First-principles data

crystal	case	functional	remark	E_mix (reference: GeSe and SnSe sheets of the same type) [meV atom⁻¹]
ordered Sn0.5Ge0.5Se	sheet	LDA	doubtful: it includes the strain energy of another functional's geometry	12.43
SnGe3Se4	sheet	GGA-PBEsol	-	12.49